DFT results

DFT (PBEsol) run on PbSnBr4, atomically thin sheet finished: ionization potential (IP) = 6.6 eV
hybrid DFT (HSE06) run on lead monoxide, atomically thin sheet, in-plane ε_xx = ε_yy = -0.5% finished: ionization potential (IP) = 5.2 eV